Zr3V2Ge3 in P63/mcm
functional: r2SCAN+D3(BJ)-ATM
density of states within about 0.4 eV of the Fermi energy: 0.586 states/eV per atom

In2S3(11-20) surface in R-3c, 6.6-Å-thick slab
functional: r²SCAN
IP: 6.38 eV